Relaxed structures from a DFT study of F on O's site next to Zr on La's site in La2O3 (P-3m1)

They can include metastable forms and reference structures, such as a clean host or a free molecule. Learned potentials proposed many of the starting structures, and made any amorphous part.

A periodic cell (FLa47O71Zr, charge +2), relaxed in HSE06:
120
Lattice="0 13.5758 0 11.757 -6.7879 0 0 -6.7879 -12.2783" pbc="T T T"
O 9.804 -7.8 -11.462
O 7.902 -4.577 -11.476
O 5.84 -7.93 -11.411
O 3.914 -4.551 -11.398
O 0.011 -4.508 -11.36
O 1.976 -1.148 -11.372
O 5.896 -1.129 -11.411
O 9.803 -1.094 -11.376
O 3.898 2.225 -11.434
O 0.075 2.283 -11.434
O 7.835 2.307 -11.391
O 1.917 5.624 -11.422
La 7.848 -8.995 -10.761
La 7.838 -2.286 -10.75
La 11.739 -9.02 -10.735
La 1.959 -5.68 -10.726
La 5.896 -5.65 -10.742
La 9.843 -5.604 -10.686
La 3.945 -2.285 -10.734
La 11.732 -2.247 -10.651
La 5.891 1.14 -10.741
La 9.788 1.167 -10.712
La 3.9 4.489 -10.749
La 1.99 1.091 -10.642
O 5.941 -3.418 -9.293
O 9.827 -3.438 -9.293
O 9.784 -10.1 -9.233
O 3.888 -6.81 -9.192
O 7.841 -6.738 -9.241
O 11.747 -6.733 -9.239
O 3.93 0.006 -9.21
O 7.808 0.011 -9.218
O 1.98 3.348 -9.208
O 5.82 3.396 -9.226
O 0.014 6.76 -9.22
O 2.005 -3.397 -9.147
La 9.787 -7.92 -7.682
La 7.811 -4.546 -7.683
La 2.001 -1.175 -7.662
La 5.929 -1.097 -7.71
La 9.801 -1.133 -7.705
La 3.93 2.263 -7.674
La 7.836 2.294 -7.693
La 1.958 5.653 -7.675
La 5.817 5.678 -7.705
La 0.001 9.059 -7.689
La 3.861 -4.526 -7.649
La 0.023 2.222 -7.634
O 7.853 -2.285 -7.056
O 11.748 -2.298 -7.053
O 9.784 1.124 -7.074
O 9.787 -5.659 -7.019
O 5.829 -5.628 -7.006
O 3.985 -2.254 -7.01
O 0.014 -2.243 -7.034
O 1.983 1.078 -6.993
O 5.905 1.156 -7.014
O 3.915 4.512 -7.011
O 7.788 4.567 -7.045
O 1.926 7.917 -7
O 9.795 -1.134 -5.29
O 11.688 2.27 -5.266
O 1.966 5.634 -5.264
O 9.791 -7.942 -5.244
O 7.82 -4.543 -5.232
O 1.986 -1.211 -5.164
O 5.946 -1.096 -5.248
O 0.017 2.193 -5.199
O 3.925 2.258 -5.214
O 7.888 2.302 -5.232
O 5.819 5.702 -5.227
O 3.837 -4.486 -5.132
La 9.777 -5.679 -4.583
La 5.833 -5.615 -4.573
La 0.001 -2.269 -4.596
La 7.873 -2.288 -4.595
La 4.047 -2.206 -4.599
La 1.996 1.097 -4.564
La 9.799 1.063 -4.615
La 5.915 1.173 -4.583
La 0.005 4.505 -4.588
La 3.888 4.52 -4.58
La 7.758 4.589 -4.633
La 1.854 7.878 -4.528
F 9.688 3.556 -3.156
O 0.047 6.597 -3.184
O 5.896 -3.359 -3.096
O 9.794 -3.351 -3.072
O 3.942 -0.016 -3.081
O 5.941 3.388 -3.07
O 7.871 6.77 -3.055
O 11.727 -6.908 -2.982
O 7.929 0.069 -3.042
O 1.958 3.39 -3.028
O 3.834 6.806 -2.978
O 1.456 9.907 -2.785
La 5.856 -1.141 -1.554
La 9.848 -1.071 -1.596
La 7.825 2.249 -1.566
La 5.885 5.652 -1.551
La 7.838 -4.476 -1.549
La 1.887 -1.159 -1.536
La 3.909 2.244 -1.547
La 0.007 2.283 -1.536
La 1.957 5.625 -1.545
La 9.779 5.733 -1.507
La 3.886 8.986 -1.544
O 10.142 1.396 -1.192
Zr 0.184 9.125 -1.236
O 3.862 -2.307 -0.976
O 9.794 -5.62 -0.873
O 11.743 -2.263 -0.87
O 7.86 -2.211 -0.914
O 1.944 1.092 -0.903
O 5.899 1.134 -0.911
O 11.667 4.333 -0.859
O 3.933 4.504 -0.897
O 7.862 4.509 -0.913
O 5.875 7.938 -0.923
O 1.797 7.944 -0.844

A periodic cell (FLa47O71Zr, charge +1, net moment 1 μB), relaxed in HSE06:
120
Lattice="0 13.5758 0 11.757 -6.7879 0 0 -6.7879 -12.2783" pbc="T T T"
O 5.837 -7.928 -11.41
O 9.804 -7.821 -11.423
O 7.879 -4.561 -11.448
O 0.01 -4.509 -11.36
O 3.912 -4.548 -11.404
O 1.977 -1.163 -11.365
O 5.891 -1.127 -11.414
O 9.793 -1.086 -11.355
O 3.936 2.2 -11.421
O 7.835 2.311 -11.387
O 1.922 5.675 -11.396
O 0.016 2.247 -11.348
La 7.833 -8.997 -10.753
La 3.873 4.47 -10.778
La 11.744 -9.022 -10.726
La 1.959 -5.664 -10.722
La 5.88 -5.653 -10.736
La 9.826 -5.605 -10.704
La 3.947 -2.282 -10.73
La 7.838 -2.277 -10.741
La 11.751 -2.268 -10.678
La 1.981 1.11 -10.674
La 5.901 1.135 -10.742
La 9.791 1.169 -10.705
O 5.91 -3.41 -9.28
O 9.801 -3.416 -9.274
O 9.789 -10.116 -9.212
O 3.89 -6.783 -9.179
O 7.784 -6.756 -9.224
O 0.016 0.011 -9.202
O 3.934 -0.009 -9.198
O 7.803 0.012 -9.216
O 2.002 3.355 -9.215
O 5.825 3.396 -9.227
O 0.02 6.778 -9.198
O 2.003 -3.398 -9.137
La 9.792 -7.931 -7.682
La 7.805 -4.548 -7.69
La 1.992 -1.167 -7.665
La 5.918 -1.095 -7.704
La 9.802 -1.148 -7.723
La 0.021 2.209 -7.653
La 3.929 2.267 -7.685
La 7.837 2.291 -7.69
La 11.756 2.262 -7.678
La 1.956 5.656 -7.682
La 5.817 5.688 -7.714
La 3.858 -4.518 -7.636
O 7.843 -2.29 -7.064
O 11.752 -2.309 -7.069
O 9.786 1.117 -7.073
O 9.784 -5.667 -7.039
O 5.818 -5.619 -6.996
O 0.013 -2.251 -7.016
O 3.98 -2.248 -6.991
O 1.986 1.08 -6.995
O 5.9 1.161 -7.016
O 3.913 4.518 -7.018
O 7.785 4.563 -7.047
O 1.928 7.915 -6.98
O 7.819 -4.552 -5.253
O 9.79 -1.147 -5.316
O 11.692 2.267 -5.251
O 1.957 5.629 -5.267
O 9.787 -7.948 -5.247
O 5.954 -1.088 -5.25
O 0.017 2.179 -5.226
O 3.92 2.266 -5.229
O 7.889 2.299 -5.243
O 5.817 5.709 -5.237
O 3.828 -4.48 -5.11
O 1.98 -1.208 -5.148
La 11.751 -9.053 -4.587
La 9.778 -5.676 -4.588
La 5.829 -5.609 -4.561
La 7.874 -2.303 -4.602
La 11.747 -2.296 -4.6
La 4.054 -2.193 -4.584
La 9.8 1.047 -4.619
La 1.997 1.099 -4.559
La 5.906 1.184 -4.581
La 3.892 4.524 -4.587
La 7.747 4.583 -4.637
La 1.854 7.863 -4.52
O 11.754 -0.236 -3.217
F 9.648 3.545 -3.161
O 9.79 -3.398 -3.115
O 5.943 -3.337 -3.131
O 3.991 0.019 -3.118
O 5.928 3.404 -3.105
O 7.852 6.779 -3.061
O 11.699 -6.895 -2.995
O 7.965 0.087 -3.028
O 1.952 3.364 -3.036
O 3.825 6.784 -3
O 1.485 9.93 -2.768
La 5.888 -1.122 -1.559
La 9.869 -1.025 -1.57
La 5.873 5.661 -1.555
La 7.829 -4.464 -1.549
La 1.871 -1.221 -1.497
La 3.911 2.228 -1.55
La 0.007 2.265 -1.537
La 7.868 2.25 -1.541
La 1.957 5.589 -1.548
La 9.752 5.752 -1.507
La 3.823 9.006 -1.512
Zr 0.273 9.189 -1.192
O 10.132 1.384 -1.069
O 3.925 -2.271 -1.001
O 9.784 -5.607 -0.863
O 11.735 -2.275 -0.869
O 7.878 -2.202 -0.909
O 1.945 1.08 -0.915
O 5.914 1.146 -0.911
O 11.574 4.384 -0.875
O 3.937 4.492 -0.901
O 7.847 4.514 -0.907
O 1.787 7.843 -0.87
O 5.865 7.947 -0.939

A periodic cell (FLa47O71Zr), relaxed in HSE06:
120
Lattice="0 13.5758 0 11.757 -6.7879 0 0 -6.7879 -12.2783" pbc="T T T"
O 5.86 -7.885 -11.381
O 9.82 -7.905 -11.41
O 3.882 -4.547 -11.369
O 7.852 -4.487 -11.358
O 1.915 -1.19 -11.376
O 10.027 -1.003 -11.373
O 0.017 2.208 -11.42
O 8.022 2.384 -11.373
O 1.955 5.668 -11.373
O 3.926 2.238 -11.327
O 11.466 -11.539 -11.235
O 5.837 -1.149 -11.246
Zr 9.475 0.959 -11.112
La 7.933 -2.139 -10.812
La 6.012 1.155 -10.789
La 0.058 4.421 -10.772
La 11.678 -9.172 -10.721
La 7.838 -8.966 -10.727
La 9.793 -5.653 -10.74
La 1.912 -5.643 -10.749
La 5.886 -5.62 -10.727
La 3.889 -2.284 -10.719
La 1.972 1.066 -10.73
La 3.931 4.518 -10.723
O 8.284 0.234 -9.523
O 9.878 -3.303 -9.272
O 5.976 3.426 -9.257
O 3.89 -6.811 -9.155
O 7.845 -6.751 -9.228
O 1.835 -3.47 -9.246
O 1.956 3.404 -9.208
O 5.78 -3.444 -9.135
O 3.825 -0.07 -9.133
O 0.005 0.028 -9.148
F 0.178 6.637 -9.113
O 9.821 -9.918 -9.041
La 7.942 2.326 -7.77
La 9.811 -7.881 -7.666
La 3.899 -4.581 -7.697
La 7.799 -4.498 -7.718
La 5.744 -1.207 -7.71
La 1.925 -1.089 -7.675
La 9.803 -1.132 -7.707
La 3.969 2.215 -7.729
La 0.017 2.282 -7.691
La 11.756 2.357 -7.665
La 5.906 5.654 -7.68
La 2.058 5.598 -7.64
O 5.97 1.084 -7.191
O 7.82 -2.194 -7.145
O 5.88 -5.664 -7.029
O 9.781 -5.568 -7.035
O 3.846 -2.306 -7.028
O 0.006 -2.238 -6.95
O 9.864 1.129 -7.049
O 1.978 1.16 -7.024
O 3.985 4.471 -7.029
O 0.01 4.561 -7.035
O 7.846 4.551 -7
O 1.91 7.881 -7.039
O 3.896 -4.553 -5.265
O 7.81 -4.478 -5.274
O 5.826 -1.149 -5.307
O 9.779 -1.14 -5.284
O 3.981 2.22 -5.299
O 7.868 2.259 -5.32
O 9.796 -7.869 -5.191
O 1.957 -1.105 -5.217
O 0.019 2.281 -5.241
O 2.013 5.616 -5.235
O 5.892 5.66 -5.238
O 0.015 9.07 -5.221
La 5.935 1.123 -4.652
La 5.861 -5.657 -4.579
La 9.786 -5.594 -4.61
La 3.89 -2.294 -4.579
La 7.809 -2.235 -4.607
La 11.751 -2.242 -4.603
La 1.994 1.149 -4.592
La 9.806 1.138 -4.613
La 3.983 4.488 -4.556
La 7.846 4.506 -4.586
La 1.96 7.888 -4.593
La 11.749 -9.028 -4.541
O 5.835 -3.365 -3.105
O 9.798 -3.373 -3.116
O 7.797 -0.01 -3.142
O 5.905 3.33 -3.133
O 2.044 3.368 -3.056
O 9.775 3.354 -3.117
O 0.004 6.735 -3.096
O 3.938 6.802 -3.071
O 1.979 10.178 -3.063
O 0.029 0.036 -3.034
O 3.905 0.01 -3.023
O 7.8 6.83 -3.037
La 7.826 -4.56 -1.558
La 9.807 -1.17 -1.558
La 5.853 -1.128 -1.554
La 0.013 2.23 -1.583
La 7.841 2.235 -1.564
La 11.751 2.233 -1.578
La 9.753 5.707 -1.558
La 1.948 -1.118 -1.544
La 3.937 2.263 -1.548
La 1.984 5.612 -1.535
La 5.974 5.741 -1.457
La 3.872 9.061 -1.541
O 9.857 -5.59 -0.959
O 3.901 -2.259 -0.865
O 7.823 -2.239 -0.918
O 5.884 1.138 -0.872
O 9.795 1.104 -0.917
O 7.868 4.437 -0.915
O 0.001 4.45 -0.878
O 3.972 4.537 -0.876
O 11.753 4.486 -0.936
O 1.951 7.873 -0.895
O 5.804 8.013 -0.876
O 1.943 1.157 -0.845

A periodic cell (FLa47O71Zr, charge +2), relaxed in DD-r2SCAN (22.5% exact exchange):
120
Lattice="0 13.59 0 11.7693 -6.795 0 0 -6.795 -12.2225" pbc="T T T"
O 5.846 -7.939 -11.357
O 9.811 -7.813 -11.405
O 7.903 -4.58 -11.417
O 5.902 -1.134 -11.355
O 3.899 2.231 -11.379
O 0.072 2.283 -11.394
O 1.913 5.629 -11.375
O 3.916 -4.554 -11.344
O 0.006 -4.513 -11.309
O 1.975 -1.143 -11.321
O 9.814 -1.103 -11.327
O 7.841 2.304 -11.335
La 7.852 -9.011 -10.704
La 11.754 -9.032 -10.68
La 1.958 -5.683 -10.677
La 5.894 -5.659 -10.687
La 3.943 -2.286 -10.68
La 7.846 -2.287 -10.697
La 5.893 1.14 -10.688
La 9.796 1.162 -10.66
La 3.9 4.498 -10.7
La 9.85 -5.613 -10.646
La 11.745 -2.255 -10.606
La 1.989 1.096 -10.593
O 9.791 -10.119 -9.188
O 3.892 -6.816 -9.163
O 7.847 -6.754 -9.194
O 11.757 -6.741 -9.196
O 5.934 -3.419 -9.237
O 9.836 -3.444 -9.244
O 3.934 0.006 -9.17
O 7.823 0.003 -9.18
O 1.969 3.358 -9.173
O 5.833 3.401 -9.186
O 0.009 6.769 -9.181
O 1.995 -3.393 -9.122
La 9.793 -7.927 -7.652
La 7.819 -4.55 -7.652
La 5.928 -1.105 -7.68
La 9.807 -1.133 -7.674
La 7.844 2.294 -7.661
La 11.765 2.274 -7.666
La 5.826 5.681 -7.677
La 3.87 -4.528 -7.623
La 1.996 -1.171 -7.635
La 0.016 2.228 -7.608
La 3.934 2.264 -7.643
La 1.956 5.661 -7.647
O 9.795 -5.666 -6.986
O 5.835 -5.638 -6.98
O 3.98 -2.255 -6.983
O 7.859 -2.286 -7.023
O 11.758 -2.296 -7.022
O 0.01 -2.243 -7.009
O 1.981 1.084 -6.969
O 9.793 1.125 -7.042
O 5.91 1.154 -6.986
O 3.915 4.517 -6.988
O 7.796 4.567 -7.014
O 1.929 7.928 -6.981
O 9.805 -1.132 -5.253
O 9.797 -7.954 -5.208
O 7.827 -4.546 -5.202
O 5.942 -1.103 -5.218
O 0.013 2.204 -5.174
O 3.927 2.26 -5.189
O 7.894 2.302 -5.194
O 11.7 2.275 -5.247
O 1.962 5.644 -5.235
O 5.826 5.702 -5.203
O 3.843 -4.491 -5.11
O 1.982 -1.208 -5.137
La 9.787 -5.682 -4.554
La -0.001 -2.273 -4.571
La 7.877 -2.287 -4.567
La 4.039 -2.212 -4.569
La 9.815 1.07 -4.581
La 5.917 1.17 -4.556
La 0.003 4.51 -4.564
La 3.89 4.526 -4.553
La 7.764 4.591 -4.603
La 5.839 -5.626 -4.546
La 1.991 1.103 -4.538
La 1.858 7.894 -4.509
O 0.042 6.645 -3.155
O 5.895 -3.37 -3.073
O 9.807 -3.359 -3.056
O 3.938 -0.014 -3.064
O 5.933 3.392 -3.055
F 9.713 3.536 -3.141
O 11.738 -6.898 -2.978
O 7.921 0.055 -3.025
O 1.955 3.397 -3.024
O 3.846 6.808 -2.975
O 7.867 6.779 -3.042
O 1.476 9.921 -2.787
La 5.865 -1.142 -1.556
La 9.853 -1.076 -1.59
La 7.83 2.249 -1.565
La 5.886 5.657 -1.552
La 7.841 -4.486 -1.548
La 1.891 -1.159 -1.543
La 3.912 2.248 -1.549
La 0.001 2.283 -1.539
La 1.956 5.636 -1.544
La 9.789 5.733 -1.511
La 3.891 9.002 -1.549
O 10.14 1.394 -1.177
Zr 0.18 9.123 -1.249
O 3.864 -2.306 -0.978
O 9.801 -5.634 -0.877
O 11.754 -2.263 -0.874
O 7.867 -2.219 -0.913
O 1.943 1.094 -0.908
O 5.902 1.136 -0.911
O 11.676 4.324 -0.88
O 3.931 4.511 -0.898
O 7.871 4.511 -0.921
O 5.876 7.944 -0.921
O 1.797 7.956 -0.851

A periodic cell (FLa47O71Zr, charge +1, net moment 1 μB), relaxed in DD-r2SCAN (22.5% exact exchange):
120
Lattice="0 13.59 0 11.7693 -6.795 0 0 -6.795 -12.2225" pbc="T T T"
O 5.846 -7.936 -11.351
O 9.813 -7.835 -11.363
O 7.881 -4.563 -11.385
O 5.896 -1.132 -11.354
O 3.932 2.211 -11.364
O 3.916 -4.552 -11.346
O 0.005 -4.515 -11.305
O 1.976 -1.158 -11.31
O 9.802 -1.093 -11.306
O 0.016 2.254 -11.296
O 7.84 2.308 -11.329
O 1.921 5.675 -11.346
La 7.842 -9.013 -10.694
La 11.758 -9.034 -10.668
La 1.957 -5.669 -10.669
La 5.883 -5.662 -10.679
La 9.839 -5.613 -10.663
La 3.945 -2.284 -10.674
La 7.846 -2.278 -10.685
La 5.901 1.136 -10.684
La 9.799 1.166 -10.65
La 3.881 4.485 -10.718
La 11.76 -2.269 -10.632
La 1.98 1.113 -10.626
O 9.795 -10.135 -9.168
O 7.797 -6.772 -9.174
O 5.906 -3.411 -9.22
O 9.809 -3.416 -9.222
O 0.013 0.012 -9.16
O 3.938 -0.006 -9.155
O 7.818 0.007 -9.173
O 1.993 3.366 -9.171
O 5.837 3.4 -9.183
O 0.012 6.785 -9.162
O 3.896 -6.798 -9.149
O 1.995 -3.397 -9.109
La 9.797 -7.934 -7.652
La 7.813 -4.55 -7.656
La 5.917 -1.104 -7.669
La 9.807 -1.147 -7.689
La 7.846 2.289 -7.656
La 11.765 2.266 -7.652
La 1.957 5.66 -7.653
La 5.828 5.689 -7.681
La 3.867 -4.522 -7.608
La 1.986 -1.163 -7.635
La 0.016 2.219 -7.628
La 3.932 2.265 -7.65
O 9.792 -5.671 -7.005
O 5.826 -5.629 -6.968
O 0.007 -2.251 -6.989
O 3.974 -2.251 -6.962
O 7.847 -2.289 -7.026
O 11.762 -2.305 -7.038
O 1.983 1.085 -6.969
O 9.796 1.119 -7.038
O 5.906 1.157 -6.983
O 3.916 4.519 -6.99
O 7.796 4.562 -7.013
O 1.931 7.923 -6.961
O 9.798 -1.145 -5.278
O 9.793 -7.956 -5.209
O 7.825 -4.551 -5.217
O 5.945 -1.097 -5.21
O 0.011 2.19 -5.203
O 3.924 2.262 -5.197
O 7.896 2.298 -5.203
O 11.707 2.272 -5.227
O 1.96 5.637 -5.239
O 5.826 5.709 -5.211
O 3.834 -4.488 -5.091
O 1.975 -1.207 -5.124
La 11.761 -9.064 -4.559
La 9.788 -5.677 -4.56
La 7.879 -2.297 -4.569
La 11.759 -2.296 -4.574
La 4.04 -2.204 -4.552
La 9.818 1.054 -4.58
La 5.913 1.179 -4.551
La 3.895 4.526 -4.558
La 7.755 4.585 -4.605
La 5.835 -5.623 -4.533
La 1.987 1.103 -4.531
La 1.86 7.874 -4.499
O -0.001 6.578 -3.196
O 5.927 -3.355 -3.093
O 9.805 -3.397 -3.092
O 3.968 0.008 -3.083
O 5.923 3.405 -3.084
F 9.666 3.534 -3.148
O 11.719 -6.877 -2.992
O 7.954 0.07 -3.017
O 1.949 3.371 -3.03
O 3.846 6.789 -2.995
O 7.849 6.789 -3.046
O 1.517 9.953 -2.773
La 5.893 -1.126 -1.556
La 9.877 -1.03 -1.562
La 5.875 5.665 -1.552
La 7.833 -4.473 -1.545
La 1.884 -1.206 -1.506
La 3.916 2.233 -1.548
La 7.878 2.25 -1.536
La 0.001 2.27 -1.537
La 1.955 5.601 -1.547
La 9.76 5.755 -1.511
La 3.841 9.021 -1.517
Zr 0.285 9.206 -1.206
O 10.13 1.38 -1.054
O 3.924 -2.272 -0.988
O 9.791 -5.618 -0.865
O 11.749 -2.275 -0.866
O 7.884 -2.209 -0.907
O 1.945 1.088 -0.91
O 5.918 1.146 -0.91
O 11.589 4.393 -0.901
O 3.935 4.498 -0.899
O 7.857 4.515 -0.912
O 1.798 7.855 -0.882
O 5.868 7.951 -0.929

A periodic cell (FLa47O71Zr), relaxed in DD-r2SCAN (22.5% exact exchange):
120
Lattice="0 13.59 0 11.7693 -6.795 0 0 -6.795 -12.2225" pbc="T T T"
O 9.831 -7.912 -11.357
O 0.02 2.218 -11.361
O 5.872 -7.892 -11.327
O 3.888 -4.548 -11.313
O 7.862 -4.495 -11.305
O 1.919 -1.184 -11.322
O 10.037 -1.003 -11.29
O 3.933 2.247 -11.28
O 8.027 2.384 -11.306
O 1.957 5.679 -11.311
O 11.484 -11.547 -11.175
O 5.844 -1.151 -11.198
Zr 9.478 0.957 -11.047
La 11.694 -9.171 -10.669
La 7.852 -8.979 -10.672
La 9.809 -5.658 -10.684
La 1.916 -5.646 -10.693
La 5.892 -5.625 -10.672
La 3.893 -2.282 -10.664
La 7.932 -2.151 -10.75
La 1.98 1.075 -10.677
La 6.008 1.154 -10.73
La 0.061 4.432 -10.711
La 3.94 4.528 -10.669
O 8.274 0.23 -9.459
O 7.859 -6.76 -9.179
O 1.857 -3.455 -9.198
O 9.879 -3.326 -9.22
O 1.968 3.408 -9.168
O 5.968 3.43 -9.21
O 3.902 -6.81 -9.123
O 5.811 -3.434 -9.11
O 3.851 -0.053 -9.11
O 0.002 0.018 -9.117
F 0.173 6.658 -9.067
O 9.827 -9.94 -9.004
La 3.904 -4.576 -7.67
La 7.819 -4.499 -7.692
La 5.767 -1.198 -7.687
La 1.93 -1.096 -7.65
La 9.817 -1.128 -7.68
La 3.976 2.226 -7.703
La 0.018 2.284 -7.661
La 7.95 2.327 -7.737
La 5.916 5.666 -7.651
La 9.822 -7.888 -7.634
La 11.763 2.356 -7.647
La 2.062 5.609 -7.614
O 5.977 1.09 -7.154
O 7.836 -2.193 -7.112
O 5.888 -5.661 -7.006
O 9.798 -5.579 -7.004
O 3.864 -2.299 -7.009
O 9.875 1.131 -7.014
O 1.983 1.159 -7.003
O 3.989 4.485 -7.001
O 0.016 4.567 -7.016
O 7.854 4.557 -6.97
O 1.915 7.896 -7.021
O 0.01 -2.243 -6.929
O 5.841 -1.146 -5.279
O 9.797 -1.14 -5.254
O 3.985 2.23 -5.27
O 7.878 2.264 -5.282
O 9.81 -7.88 -5.167
O 3.902 -4.551 -5.24
O 7.824 -4.483 -5.247
O 1.963 -1.106 -5.196
O 0.022 2.284 -5.218
O 2.015 5.63 -5.211
O 5.901 5.674 -5.212
O 0.015 9.08 -5.197
La 5.872 -5.656 -4.557
La 9.8 -5.604 -4.579
La 3.9 -2.287 -4.557
La 7.825 -2.238 -4.583
La 5.938 1.126 -4.627
La 9.82 1.139 -4.584
La 1.998 1.152 -4.57
La 0.002 4.549 -4.577
La 7.856 4.518 -4.556
La 1.962 7.903 -4.57
La 11.765 -9.037 -4.517
La 3.987 4.502 -4.531
O 5.848 -3.37 -3.089
O 9.811 -3.379 -3.097
O 7.815 -0.012 -3.116
O 5.909 3.35 -3.107
O 9.795 3.366 -3.093
O 0.009 6.749 -3.079
O 3.942 6.807 -3.058
O 1.976 10.195 -3.051
O 0.028 0.036 -3.025
O 3.916 0.013 -3.023
O 2.036 3.38 -3.049
O 7.819 6.834 -3.031
La 7.838 -4.563 -1.551
La 9.817 -1.167 -1.559
La 5.866 -1.127 -1.552
La 0.011 2.237 -1.572
La 7.853 2.239 -1.56
La 11.766 2.242 -1.576
La 1.952 -1.116 -1.542
La 3.944 2.27 -1.547
La 1.985 5.626 -1.536
La 5.977 5.741 -1.459
La 9.766 5.712 -1.547
La 3.882 9.074 -1.541
O 9.87 -5.596 -0.951
O 3.907 -2.254 -0.869
O 7.835 -2.246 -0.915
O 5.89 1.141 -0.874
O 9.811 1.108 -0.916
O 7.878 4.443 -0.913
O 0.002 4.461 -0.877
O 3.974 4.544 -0.878
O 11.767 4.499 -0.927
O 1.956 7.889 -0.896
O 5.813 8.017 -0.88
O 1.95 1.16 -0.847

A periodic cell (FLa47O71Zr, charge +2), relaxed in r2SCAN:
120
Lattice="0 13.632 0 11.8057 -6.816 0 0 -6.816 -12.2535" pbc="T T T"
O 5.864 -7.963 -11.385
O 9.84 -7.839 -11.433
O 3.927 -4.569 -11.372
O 7.927 -4.595 -11.446
O 5.921 -1.136 -11.384
O 9.843 -1.105 -11.357
O 3.911 2.237 -11.408
O 0.073 2.29 -11.421
O 7.865 2.311 -11.363
O 1.919 5.646 -11.403
O 0.007 -4.526 -11.338
O 1.981 -1.149 -11.348
La 11.789 -9.059 -10.706
La 7.876 -9.04 -10.729
La 1.963 -5.702 -10.702
La 5.912 -5.676 -10.712
La 9.881 -5.63 -10.673
La 3.957 -2.294 -10.705
La 7.87 -2.294 -10.722
La 5.911 1.144 -10.713
La 9.827 1.167 -10.685
La 3.912 4.511 -10.725
La 11.78 -2.262 -10.632
La 1.995 1.099 -10.618
O 9.867 -3.455 -9.271
O 5.953 -3.43 -9.264
O 9.822 -10.149 -9.212
O 3.903 -6.839 -9.184
O 7.871 -6.774 -9.216
O 11.793 -6.762 -9.222
O 3.947 0.005 -9.193
O 7.847 0.004 -9.202
O 1.976 3.368 -9.195
O 5.849 3.411 -9.209
O 0.008 6.79 -9.206
O 2.002 -3.405 -9.14
La 9.823 -7.951 -7.674
La 7.843 -4.565 -7.673
La 2.003 -1.176 -7.656
La 5.947 -1.108 -7.701
La 9.837 -1.135 -7.695
La 3.946 2.271 -7.665
La 7.869 2.301 -7.682
La 11.802 2.282 -7.688
La 1.962 5.678 -7.668
La 5.844 5.699 -7.698
La 3.88 -4.543 -7.644
La 0.017 2.236 -7.629
O 9.824 1.129 -7.06
O 5.853 -5.655 -6.998
O 9.826 -5.683 -7.005
O 3.993 -2.263 -7
O 7.884 -2.294 -7.042
O 11.793 -2.303 -7.04
O 0.01 -2.249 -7.026
O 1.987 1.086 -6.987
O 5.927 1.158 -7.004
O 3.928 4.531 -7.005
O 7.82 4.581 -7.031
O 1.934 7.951 -6.999
O 9.835 -1.135 -5.267
O 11.737 2.284 -5.261
O 9.827 -7.977 -5.222
O 7.851 -4.561 -5.216
O 1.988 -1.212 -5.151
O 5.96 -1.106 -5.231
O 0.014 2.212 -5.187
O 3.938 2.267 -5.202
O 7.918 2.309 -5.208
O 1.969 5.66 -5.248
O 5.845 5.721 -5.216
O 3.855 -4.507 -5.125
La 9.817 -5.699 -4.564
La 5.858 -5.643 -4.557
La -0.001 -2.28 -4.581
La 7.901 -2.294 -4.577
La 4.051 -2.221 -4.578
La 9.846 1.075 -4.59
La 5.934 1.173 -4.566
La 0.003 4.526 -4.573
La 3.903 4.54 -4.563
La 7.788 4.604 -4.613
La 1.997 1.105 -4.548
La 1.862 7.918 -4.518
O 0.042 6.67 -3.169
O 5.915 -3.38 -3.083
O 9.836 -3.368 -3.066
O 3.951 -0.013 -3.073
O 5.95 3.403 -3.064
F 9.747 3.542 -3.149
O 11.774 -6.919 -2.985
O 7.945 0.055 -3.031
O 1.962 3.409 -3.028
O 3.857 6.828 -2.979
O 7.893 6.801 -3.049
O 1.488 9.954 -2.798
La 7.865 -4.501 -1.554
La 5.883 -1.145 -1.561
La 9.88 -1.079 -1.594
La 3.923 2.254 -1.554
La 7.855 2.256 -1.57
La 5.905 5.676 -1.558
La 3.902 9.03 -1.555
La 1.897 -1.164 -1.549
La 0.002 2.29 -1.545
La 1.964 5.651 -1.549
La 9.819 5.751 -1.517
Zr 0.179 9.15 -1.255
O 10.168 1.393 -1.178
O 3.877 -2.313 -0.98
O 9.832 -5.65 -0.879
O 11.789 -2.268 -0.878
O 7.891 -2.226 -0.915
O 1.949 1.097 -0.91
O 5.919 1.139 -0.913
O 11.711 4.341 -0.883
O 3.945 4.524 -0.898
O 7.895 4.524 -0.924
O 1.804 7.977 -0.854
O 5.894 7.969 -0.923
